Simulation summary

## TaF$_{5}$ on the 2×1 Si(100) surface, each dimer half OH- and half H-terminated, with the OH ends all on one side of the row, associative (non-dissociative) adsorption at 0.85 nm⁻²
r²SCAN+rVV10 results
adsorbate net charge from Bader analysis: -0.14 e
vacuum level shift upon adsorption: 0.72 eV

## atomic N adsorbed on amorphous SiO2 with 4.1 Si-CH3 per nm², at an adsorbate coverage of 0.69 per square nanometre
r²SCAN+rVV10 results
remark: one small patch, and a learned potential made the glass; at best metastable, as a reacted form is lower in r2SCAN+rVV10; a bond of the surface opens
adsorbate net charge from Bader analysis: -0.68 e
vacuum level shift upon adsorption: 0.08 eV
absolute net spin population of the adsorbate from Hirshfeld analysis: 0.66 μB